Computed values

compound  space group  system  functional  remark  result
Hf-doped wurtzite GaN with Hf on 12.5% of cation sites and charge-compensating vacancies on 4.17% of cation sites  -  fully relaxed, single Ga₄₀Hf₆N₄₈ SQS  HSE06 hybrid DFT  not checked against measurements  thickness-mode electromechanical coupling coefficient kt² 4.7 %
alpha-Al2O3  R-3c  Pb on Al's site, charge -1, atom: Al with 6 O at 1.90 to 1.92 Å, 3.0 Å from the defect  r2SCAN meta-GGA  -  net Bader charge on Al in the ground state 2.51 e; shift in the QTAIM atomic charge of Al from its value in the defect-free crystal 0.00 e
beta-gallium oxide  C2/m  arsenic dopant on an oxygen site (As_O), O sublattice position coordinated by 4 Ga atoms, mean separation 2.01 Å, total spin magnetization 0 μB (charge state +5), 1 μB (charge state +4)  r2SCAN meta-GGA  it has rearranged away from the named sites; the same atoms are lower as another defect; one charge is never the lowest (negative U); an unsure charge correction; this method missed its lab check  (5+/4+) transition level above the valence band 1.48 eV; (5+/4+) transition level below the conduction band 1.54 eV
zinc-blende GeSi  F-43m  Cr on Si's site, ordered model, neutral, 2 unpaired electrons  PBEsol (partly with r²SCAN force constants) + T-matrix  not checked against measurements; leaves out scattering by the defect's spin or reorientation; from a small supercell, whose images affect the defect strongly; the real, disordered material conducts heat much less well  phonon-scattering resonance frequency f_res 2.0 THz
amorphous multicomponent oxide with In, Ga and Zn cations in a mole ratio of 3:1:2  -  O atom (bonded to 1 In, 1 Ga and 1 Zn; 3.79 Å from the defect) at an O vacancy holding one H (charge +1; as H on metal; the missing O was bonded to 1 In and 3 Zn; nearest metals Zn at 2.0 Å, In at 2.1 Å, Zn at 2.4 Å, Zn at 2.5 Å and Zn at 3.4 Å)  r2SCAN meta-GGA  not checked against measurements; a learned potential made the glass; without the cell's charged background, about 0.2 eV higher per unit of positive charge; with the core hole its sign may differ  O 1s BE shift (initial state only) vs. mean O BE of the defect-free film -0.47 eV; initial-state O 1s core-level shift (CLS) from the same atom's binding energy in the pristine structure 0.01 eV
bare Mo(100)  -  removal of one surface atom as Mo(g), 0.79 nm² cell  r²SCAN+rVV10  not checked against measurements; an upper bound; r2SCAN+rVV10's magnetism here may be an artefact  energy required for removal at the least strongly held site found, any ligands being taken from the surface 6.42 eV
adsorbed CH₂CCH₂ on Ru(0001)  -  -  rev-vdW-DF2  -  ΔZPE of adsorption 0.02 eV; q_ads (Bader) -0.49 e; ΔΦ_ads at an area of 1.02 nm² per adsorbate -0.43 eV; maximum harmonic vibrational wavenumber of the adsorbate 3021 cm-1
aqueous cleavage of the Ge-Ge bond of GeH2(GeH3)-GeH3 (a cluster model of germanium) by HF with HCl  -  3 further explicit waters, etchant at 1 mol/L, its parts already together, an alternative to the lowest path found, dissociative path  ωB97M-V/SMD//B3LYP-D4  this method missed its lab check; rough, as a constrained structure stands in for a saddle; ωB97M-V's barriers for Ge and SiGe are far above those from measured etch rates  activation free energy at 25 °C (largest rise from the reactants or any earlier minimum) 174.5 kJ/mol
the reaction SiH2I2* → SiHI2* + H* on Si-terminated C49-TiSi2(021) (axes a < c < b)  -  -  r²SCAN+rVV10//rev-vdW-DF2  not checked against measurements; the surface itself rearranges  ΔE_rxn (species adsorbed separately) -1.37 eV
gas-phase ion-pair formation e⁻ + Y(vinyl)Cl2 → Y(vinyl)Cl⁺ + Cl⁻ + e⁻  -  -  r²SCAN-D4//ωB97X-D3(BJ)  not checked against measurements  minimum energy thermochemically required for the reaction at 0 K 7.70 eV
methylated a-SiO₂ representing SiOCH, with surface densities of 2.8 nm⁻² for Si-CH₃ and 1.4 nm⁻² for OH  -  inhibitor layer of trimethoxy(phenyl)silane (bound by SiPh(OMe)3 + H* → SiC8H11O2* + CH4O), surface cell area 1.45 nm²  r²SCAN+rVV10  this method missed its lab check on layers' densities and losses; another form might fill its gaps; one patch of a glass that a learned potential made; the slab may have a lower form; this layer may not form  saturation coverage, until sites run out or further molecules gain over 0.5 eV less than the first 0.7 molecules per nm²
glassy Sc₂O₃  -  one H2O molecule  rev-vdW-DF2 on r²SCAN+rVV10 geometries  not checked against measurements; a learned potential made the glass; for the intact gas, which may also react with the glass  median over 5 cells of the minimum solution energy (relative to the free gas, negative if bound) 0.06 eV